Computed values

ordered Ta1.5Nb1.5Sn (Pmm2, #25), +2% strain along the [100] axis, no transverse cell relaxation | PET-OMat-S (machine-learned potential) | strain energy per atom: 5.613 meV per atom | uniaxial stress (+ tensile, − compressive): 4.520 GPa
beta-NaFeO2-type ZnGeN2, (100) biaxial strain, ε = -0.5% | DFT-PBE | strain energy per atom: 0.772 meV per atom | ⟨σ∥⟩ (tension positive): -1.728 GPa
ordered InP0.5As0.5 (P-4m2, #115), +3.6% shear, axes [110] and [001] | RPBE | strain energy per atom: 3.961 meV per atom | shear stress: 1.243 GPa
NbTi3O8 (Pmm2, #25), (010) biaxial strain, ε = -2.4% | DFT-r2SCAN | strain energy per atom: 13.10 meV per atom | ⟨σ∥⟩ (tension positive): -4.820 GPa
MgGeN2 (P3m1), +2% biaxial strain in the (0001) plane | PBE+D3(BJ) | strain energy per atom: 8.841 meV per atom | ⟨σ∥⟩ (tension positive): 5.566 GPa
Ge5Si11 (Pm), +1% biaxial strain in the (001) plane, other dimensions held | MACE-MPA-0 (machine-learned potential) | strain energy per atom: 2.630 meV per atom | ⟨σ∥⟩ (tension positive): 1.937 GPa
CdHgSeTe (P3m1, #156), +2.25% shear, axes [0001] and [11-20] | Stillinger-Weber (force field) | strain energy per atom: 0.866 meV per atom | shear stress: 0.397 GPa
Ga7AlP2As6 (R3, #146), (0001) biaxial strain, ε = +1.2% | DFT-PBEsol | strain energy per atom: 2.709 meV per atom | ⟨σ∥⟩ (tension positive): 1.840 GPa
Co3Ag2Cu (P3m1, #156), +1.6% biaxial strain parallel to (0001), zero out-of-plane strain | EAM (force field) | strain energy per atom: 6.792 meV per atom | ⟨σ∥⟩ (tension positive): 4.880 GPa
Mg3Al2O6 (R3m, #160), (0001) biaxial strain, ε = +1.6% | PET-MAD-S 1.6 (machine-learned potential) | strain energy per atom: 5.456 meV per atom | ⟨σ∥⟩ (tension positive): 5.083 GPa
Cs2LiMnC6N6 (Fm-3m, #225), uniaxial strain ∥ [110]: -3% | SevenNet-0 (machine-learned potential) | strain energy per atom: 0.355 meV per atom | uniaxial stress (+ tensile, − compressive): -0.253 GPa
ordered GeSe0.5Te0.5 (P3m1, #156), uniaxial strain ∥ [11-20]: +0.75% | DFT-PBEsol | strain energy per atom: 0.283 meV per atom | uniaxial stress (+ tensile, − compressive): 0.588 GPa